First-principles data

PBEsol on HSE06 geometries run on monoclinic zirconia in P21/c, substitutional Ca on the Zr site, charge -1, spin 1/2, about C1 symmetry, nucleus: Zr with 7 O at 2.04 to 2.24 Å, 2.12 Å from the atom with the most spin (remark: this charge is never the stable one; the isotropic part is numerically unsure by about 3 MHz; the isotropic part lacks core polarization) finished: isotropic ⁹¹Zr hyperfine coupling a = 8.56 MHz
PBEsol on HSE06 geometries run on HfZrO4 in Pc, Al on Hf's site next to W on Hf's site, polar orthorhombic phase, Hf and Zr in alternate (001) planes, charge -2, spin 3/2, about C1 symmetry, nucleus: Zr with 7 O at 2.05 to 2.29 Å, 3.42 Å from the atom with the most spin (remark: hardly checked against measurements for such a metal; the isotropic part is numerically unsure by about 3 MHz; the isotropic part lacks core polarization) finished: isotropic ⁹¹Zr hyperfine coupling a = -4.34 MHz